DFT results

α-cristobalite SiO2(101) surface with 4.9 single silanol groups per nm², C atom (in C2H4O; bonded to 3 H and C) of reacted MeCHO (turned into C2H5O2 (with OH from the slab, on Si)), 0.61 nm⁻² coverage; PBEsol ΔSCF on r²SCAN+rVV10 geometries (remark: its lab check passed, but had no case like this; other products may be lower); C 1s XPS binding energy referred to the vacuum level of the surface before adsorption and calibrated to a single measured peak 290.57 eV
Si(111) surface with each outermost Si atom capped by one H atom, C atom (in C5H3F6O2; bonded to H, O and 2 C) of reacted hexafluoroacetylacetone (enol) (turned into C5H3F6O2 (with H from the slab, on Si)), 0.87 nm⁻² coverage; PBEsol ΔSCF on r²SCAN+rVV10 geometries (remark: its lab check passed, but had no case like this; other products may be lower); C 1s XPS binding energy referred to the vacuum level of the surface before adsorption and calibrated to a single measured peak 291.86 eV
bare Ru(0001), C atom (in C5O5W; bonded to O and W, and to Ru of the surface) of reacted W(CO)6 (split into C5O5W (on Ru) and CO (on Ru)), coverage 0.99 per nm²; r²SCAN ΔSCF on r²SCAN+rVV10 geometries (remark: its lab check passed, but had no case like this; other products may be lower); C 1s core-level binding energy relative to E_F (calibrated against one experimental peak) 285.25 eV
hydroxylated monoclinic HfO2 (-111) facet with 2.3 terminal OH and 2.3 μ-OH groups per nm², C atom (bonded to 2 H, C and Zn, and to Hf of the surface) of intact adsorbed ZnEt2, 0.76 nm⁻² coverage; r²SCAN ΔSCF on r²SCAN+rVV10 geometries (remark: its lab check passed, but had no case like this); C 1s XPS binding energy referred to the vacuum level of the surface before adsorption and calibrated to a single measured peak 288.68 eV